First-principles data

compound	case	method	remark	log10(k_1/s⁻¹), forward step, T = 200 °C	log10(k_1/s⁻¹), forward step, T = 300 °C	log10(k_1/s⁻¹), forward step, T = 400 °C	log10 of the reverse rate constant in s⁻¹ at 300 °C, per site at unit coverages	log10(reaction probability per collision from the gas) at 300 °C, site blocking by the layer ignored
decomposition of surface-bound NH₃ to surface-bound NH₂ and H on Rh(211) with 9.4 coadsorbed NH per nm²	slab area 1.07 × 10⁻¹⁴ cm² per cell	harmonic transition-state theory on optB88-vdW//rev-vdW-DF2	the same calculation in rev-vdW-DF2 missed its lab check on clean surfaces' barriers	1.0	2.8	4.1	4.5	-7.9